First-principles data

| Compound | Space group | System | Theory | Remark | Result |
|---|---|---|---|---|---|
| TaWS₃Te | P3m1, #156 | - | GGA-PBE | doubtful: it includes the strain energy of another functional's geometry | enthalpy of formation -0.7 eV atom⁻¹ |
| Ti₃P₂Te₃ | P6̄2m, #189 | - | r²SCAN | doubtful | near-Fermi-level density of states (DOS, window half-width ≈ 0.2 eV) 0.521 states/eV per atom |
| Pb₈S₂Se₃Te₃ | Pmm2, #25 | uniaxial strain ε = +1% along [001] | GGA-PBE | - | V/N 32 Å³ per atom |
| PtPdSi₂ | P2₁/m, #11 | - | DFT-LDA | - | near-Fermi-level density of states (DOS, window half-width ≈ 0.2 eV) 0.251 states/eV per atom |